According to r2SCAN+rVV10, Y4N3 (R-3m) has a total magnetic moment per atom of 0.00 μB per atom.